DFT results

| compound | system | method | remark | ΔEf for charge 0 relative to the neutral site as built [eV] |
|---|---|---|---|---|
| regular O atom (as a self-trapping site) near the interface of amorphous HfO2 on amorphous SiO2 | 0.3 Å into the amorphous HfO2 from interface 1, at a site bonded to 1 Hf + 1 Si, Fermi level at the VBM of amorphous HfO2 | DFT-HSE06 | one site in one model; not checked against measurements | 0.00 |
| regular Si-Si bond near the interface of SiO2 on Si(001) under 1.5% biaxial compression | 1.5 Å into the Si from interface 1, at a site bonded to 1 O + 3 Si, Fermi level at the VBM of Si | DFT-HSE06 | one site in one model; a lower state of another sort isn't counted; not checked against measurements | 0.00 |